An O atom (bonded to 1 In, 1 Ga and 1 Zn; 2.93 Å from the defect) at an O vacancy holding one H (charge +1; as H on metal; the missing O was bonded to 1 In and 2 Zn; nearest metals Zn at 1.9 Å, Zn at 2.0 Å, In at 2.1 Å, In at 3.3 Å and Ga at 3.4 Å) in amorphous indium gallium zinc oxide with an atomic ratio of In:Ga:Zn = 3:1:2 was studied in LAK on r²SCAN geometries (remark: such values missed their lab check; a learned potential made the glass; the sign means little, as η is near 1), where its quadrupole coupling C_Q of ¹⁷O equals 3.66 MHz.
Within LAK on r²SCAN geometries, an O atom (bonded to 3 Ga at 1.85 to 2.10 Å) (the lower in coupling of 2 such) in amorphous In-Ga oxide (In:Ga = 1:5) (defect-free, quenched sample 6) (remark: such values missed their lab check; a learned potential made the glass) is found to have a quadrupole coupling C_Q of ¹⁷O of 4.11 MHz.
An O atom (bonded to 1 In and 2 Ga; 3.25 Å from the defect) at an O vacancy (charge 0; the missing O was bonded to 1 In and 2 Ga; nearest metals In at 1.7 Å, Ga at 1.8 Å, Ga at 2.8 Å, Ga at 3.1 Å and In at 3.3 Å) in amorphous ternary oxide containing indium and gallium in a mole ratio of 1 to 2 was studied in r²SCAN (remark: such values missed their lab check; a learned potential made the glass; includes a lasting rearrangement of the glass), where its quadrupole coupling C_Q of ¹⁷O equals 5.76 MHz and its field-gradient asymmetry η equals 0.36.
Within HSE06 on r²SCAN geometries, an O atom (bonded to 1 In, 1 Ga and 1 Zn; 3.10 Å from the defect) at an O vacancy (charge +2; the missing O was bonded to 1 In, 1 Ga and 1 Zn; nearest metals In at 2.1 Å, Zn at 2.3 Å, Ga at 2.6 Å, Ga at 3.7 Å and Ga at 3.9 Å) in amorphous In-Ga-Zn oxide (In:Ga:Zn = 1:2:1) (remark: such values missed their lab check; a learned potential made the glass) is found to have a quadrupole coupling C_Q of ¹⁷O of 5.32 MHz.